Calculated properties

Calculations on a neutral indium vacancy (V_In) (site 3 of 3) in monoclinic In3Al2N3P2 [Cm] (30-atom simulation cell) with r2SCAN+D3(BJ)-ATM yield a total spin moment m_s of the cell of 1 μ_B and a maximum site-projected spin moment of 0.468 μ_B.
With vdW-DF3-opt1, we obtain for hexagonal Hf6PtAl2 [P-62m] a density of states within about 0.4 eV of the Fermi energy of 0.880 states/eV per atom.
Calculations on bismuth on the antimony site (Bi_Sb) (site 1 of 2) in orthorhombic Ba3Sb2O [Pbam] (1 out of 16) with r2SCAN yield a calculated largest gap near E_F of 0.628 eV and a calculated ε(lowest unoccupied) − ε(highest occupied) of 0.628 eV.
With MACE-MPA-0 (machine-learned potential), we obtain for tetragonal HfNbPd [P4/nmm] an enthalpy of formation of -0.5 eV/atom.
Calculations on orthorhombic K2Li2SnTe4 [Fmm2] with HSE06 yield an effective mass of electrons of 0.42 m0.
With HSE06, we obtain for orthorhombic cadmium metastannate an enthalpy of formation of -1.4 eV/atom.
Calculations on the (100) orthorhombic CoIn2 surface [Fddd] (d_slab = 7.7 Å) with HSE06 yield a density of states within about 0.2 eV of the Fermi energy of 0.276 states/eV per atom and a maximum site-projected spin moment of 1.863 μ_B.
With r2SCAN, we obtain for triclinic Y6Ge2SnSe3 [P-1] a lattice constant a of 4.157 Å, a unit-cell edge length b of 8.413 Å and a c of 9.369 Å.
Calculations on orthorhombic MnFePd3Ni3 [Pmmm] with r2SCAN yield a magnetic moment per atom of 1.3 μB/atom.
Calculations on the (101) tetragonal Zr3RuFe2 surface [P4/mmm] (d_slab = 9.0 Å) with HSE06 (remark: doubtful: it includes the strain energy of another functional's geometry) yield a surface energy σ of 2.3 J/m^2.
Calculations on monoclinic BaYCuSe3 [P2_1/m] with HISS yield a calculated smallest direct gap of 1.863 eV.
With PBEsol, we obtain for Hf2ZrFe6Al3 [Immm] a cell volume per atom of 13 Å3/atom.
Calculations on monoclinic Fe2Pt4Pd3 [C2/m] with EAM (force field) yield a cell volume per atom of 14 Å3/atom.
Calculations on ScZrRuAg [P4mm] with PET-OMat-S (machine-learned potential) yield a bulk modulus K of 104 GPa.
Calculations on a (010)-oriented surface of orthorhombic ZnTiO3 (zinc metatitanate) [Cmc2_1] (d_slab = 20.5 Å) with PBEsol+U yield a conduction band minimum below the vacuum level of 3.3 eV.
With GAM, we obtain for niobium on the vanadium site (Nb_V) in monazite-type lanthanum vanadate (1 out of 4) an energy of substitution of -0.4 eV.
Calculations on monoclinic ordered Sn0.5Ge0.5O2 [C2/m] with HSE06 yield a calculated smallest direct gap of 4.232 eV.
With mTASK, we obtain for a neutral Lu vacancy in Cs2LuAgCl6 [Fm-3m] (40-atom cell) a total spin moment m_s of the cell of 2.988 μ_B and a maximum site-projected spin moment of 0.423 μ_B.
In experiments on undoped MgSiO3 (enstatite, Pbca), the band gap is 8.8 eV (300 K, normal-incidence specular reflectance). Calculations on chromium on the silicon site (Cr_Si) in post-perovskite magnesium metasilicate (1 out of 12) with PBEsol (remark: doubtful) yield a calculated largest gap near E_F of 1.063 eV.
With GAM, we obtain for monoclinic ordered Mg0.25Zn0.75WO4 [C2] (remark: doubtful: it includes the strain energy of another functional's geometry) a mixing enthalpy with respect to P2/c ZnWO4 and P2/c MgWO4 of -0.089 meV/atom.
With HISS, we obtain for hexagonal Li2ZnSi [P6_3/mmc] a calculated band-gap energy of 0.0 eV.
Calculations on monoclinic CaGeO3 (calcium metagermanate) [C2/c] with SOGGA yield a calculated largest gap near E_F of 3.109 eV and a calculated ε(lowest unoccupied) − ε(highest occupied) of 3.109 eV.
Calculations on sodium at a substitutional site (Na_W) (14-fold site) in A15 tungsten (1 out of 32) with r2SCAN yield a lattice constant a of 5.057 Å, a ⟨d⟩ from the doped site to its 14 NNs of 2.944 Å and a relative change in volume per atom of 0.141 %.
With r2SCAN, we obtain for a neutral aluminum-on-zirconium antisite (Al_Zr) (next to 8 In and 4 Zr) in tetragonal Zr3In2Al [P4/mmm] (24-atom simulation cell) an average outward displacement of the defect's nearest neighbors of -0.007 Å and a largest displacement magnitude among host-lattice atoms of 0.038 Å.
With r2SCAN+SOC, we obtain for the (100) tetragonal ordered Ta0.125Nb0.875 surface [I4/mmm] (d_slab = 4.6 Å) (remark: doubtful) a density of states within about 0.2 eV of the Fermi energy of 1.282 states/eV per atom.
Calculations on a slab model of the (100) surface of CaRuCuSi2 (thickness: approx. 8 Å) with PBEsol yield a density of states within about 0.2 eV of the Fermi energy of 0.629 states/eV per atom.
With r2SCAN+SOC, we obtain for monoclinic ordered PbS0.4Se0.2Te0.4 [C2/m] (remark: doubtful: the gap is so narrow that the bands may be crossed or inverted) a calculated band-gap energy of 0.1 eV.
With HSE06, we obtain for neutral interstitial hydrogen (H_i) in tetragonal FeCo2PtN [P4/mmm] (30-atom simulation cell) a total spin moment m_s of the cell of 41.9 μ_B and a maximum site-projected spin moment of 3.236 μ_B.
Calculations on the (010) monoclinic KCaBrI2 surface [P2_1/m] (d_slab = 9.2 Å) with PET-MAD-S 1.6 (machine-learned potential) yield a surface energy σ of 0.2 J/m^2.
Calculations on hexagonal Fe18ReGe17 [P-62m] with rSCAN yield a density of states within about 0.4 eV of the Fermi energy of 0.560 states/eV per atom, a spin polarisation near the Fermi level of -13.40 % and a maximum site-projected spin moment of 2.361 μ_B.
Calculations on a neutral nickel vacancy (V_Ni) in cubic Ni4AuIn [F-43m] (24-atom simulation cell) with PBEsol+SOC yield a density of states within about 0.4 eV of the Fermi energy of 1.084 states/eV per atom, a maximum site-projected spin moment of 0.237 μ_B and a maximum absolute m_orb over all atomic sites of 0.020 μ_B.
With HISS, we obtain for mercury on the indium site (Hg_In) in tetragonal Lu2Ni2In [P4/mbm] (1 out of 6) a density of states within about 0.4 eV of the Fermi energy of 0.395 states/eV per atom.